First-principles data

ordered Ba₀.₅Ca₀.₅TiO₃ (space group P4/mmm), uniaxial strain ε = +1% along [001]; GGA-PBE; effective mass of electrons: 0.59 m_0
ZnSiO3 (space group C2/m), +2% uniaxial strain along [010]; LDA; effective mass of electrons: 0.34 m_0
ordered GeS₀.₂₅Se₀.₇₅ (space group Pm), under biaxial strain of -2.4% in the (001) plane; LDA (remark: doubtful: the gap is so narrow that the bands may be inverted); effective mass of electrons: 0.20 m_0
CuInGeS₄ (space group I4̄), under biaxial strain of +2.4% in the (001) plane; GGA-PBEsol; effective mass of electrons: 0.18 m_0
alpha-PbO2-type TiO₂, uniaxial strain ε = +1% along [001]; LDA (remark: doubtful); effective mass of electrons: 1.84 m_0; vs measured: unstrained TiO2 (anatase, I41/amd): electron mass = 1 m_e (approximate)
Cs2Ca2Cl5Br (space group Cmmm); AM05; effective mass of electrons: 0.59 m_0
rhombohedral AlF₃; r²SCAN; effective mass of electrons: 0.55 m_0
ordered BaZr₀.₅Ti₀.₅O₃ (space group Pmm2); PW91; effective mass of electrons: 0.78 m_0
HfWO₅ (space group Pmn2₁); LAK; effective mass of electrons: 0.80 m_0
CsBiF₄ (space group R3̄m); r²SCAN (remark: doubtful); effective mass of electrons: 1.26 m_0
ordered ZnS₀.₂Se₀.₈ (space group R3m), under biaxial strain of -0.5% in the (0001) plane; WC; effective mass of electrons: 0.11 m_0
ordered Mg₀.₇₅Zn₀.₂₅O (space group P3m1), under biaxial strain of +3% in the (112̄0) plane; PBE+D4; effective mass of electrons: 0.30 m_0
SiSe₂ (space group I4̄2d), in the unit cell of SiS₂; rev-vdW-DF2; effective mass of electrons: 0.38 m_0
Pb2ZrHfO6 (space group Fm-3m); GGA-PBEsol; effective mass of electrons: 0.26 m_0
Bi₂Se₂Te, 2D sheet; revPBE; effective mass of electrons: 0.10 m_0
InGa5P3As3 (space group Cm), -0.75% biaxial strain in the (001) plane; r²SCAN; effective mass of electrons: 0.12 m_0
TiSnPt₂S₈ (space group C2/m); GGA-PBE; effective mass of electrons: 0.41 m_0
Bi2S3, sheet; r²SCAN; effective mass of electrons: 0.27 m_0
GeC₃O₈ (space group C2), biaxially strained by +4.5% in the (001) plane, cell otherwise fixed; GLLB-SC; effective mass of electrons: 1.01 m_0
HfTiO4 (space group P21/m); GGA-PBE (remark: doubtful); effective mass of electrons: 2.49 m_0
ordered In₀.₅Sc₀.₂₅Al₀.₂₅N (space group Pm), under biaxial strain of +2% in the (100) plane; GGA-PBEsol; effective mass of electrons: 0.15 m_0
w-BN, uniaxial strain ε = -2.4% along [11̄00]; GLLB-SC; effective mass of electrons: 0.43 m_0
Sn5ZnO6 (space group P4mm); LDA; effective mass of electrons: 0.35 m_0
YSc₆InN₈ (space group C2/m), uniaxial strain ε = +2.4% along [001]; GGA-PBE; effective mass of electrons: 0.29 m_0
Sr₂NF (space group R3̄m); GGA-PBE; effective mass of electrons: 0.33 m_0
VSeTe, sheet, +1% uniaxial strain along a shortest lattice vector; GGA-PBE (remark: doubtful: the gap is so narrow that the bands may be inverted); effective mass of electrons: 0.51 m_0
Cs₄BaBr₆ (space group R3̄c); GGA-PBE; effective mass of electrons: 0.39 m_0
alpha-SnSe (space group Pnma), uniaxial strain ε = +1.5% along [100]; rev-vdW-DF2 (remark: doubtful: the k-points may have missed a band edge, or a crossing of bands); effective mass of electrons: 0.20 m_0
LiMgAs (space group Pnma); GGA-PBEsol (remark: doubtful); effective mass of electrons: 0.30 m_0
demicheleite-(Br) (BiSBr); r2SCAN+D3(BJ); effective mass of electrons: 0.43 m_0
LiHgPO₄ (space group Pnma); GGA-PBEsol; effective mass of electrons: 0.42 m_0
AlP (space group R3̄m), in the unit cell of GaP; PBE+D3(BJ); effective mass of electrons: 0.22 m_0